compound; space group; theory; remark; heat of formation [eV atom⁻¹]; expt.
orthorhombic ScYN2; No. 25; LDA; doubtful: it includes the strain energy of another functional's geometry; -2.14; -
cubic Mn6Zn2CN; No. 225; LDA; -; -0.18; -
Ti4CrC4; I4/m; optB88-vdW; doubtful: it includes the strain energy of another functional's geometry; -0.76; -
trigonal Y3Sb2Te; No. 164; PET-OMat-S (machine-learned potential); -; -1.26; -
Hg2GeSiSb4; I-4; HSE06; -; 0.06; -
rhombohedral BaAuCuZn; No. 160; SevenNet-l3i5 (machine-learned potential); -; -0.35; -
tetragonal NaK2Br3; No. 139; PBEsol; -; -1.77; -
stannite Ag2CdSnSe4; -; SevenNet-l3i5 (machine-learned potential); -; -0.35; Ag2CdSnSe4 (orthorhombic, Cmc21): formation enthalpy = -300.8 kJ/mol (298 K, EMF)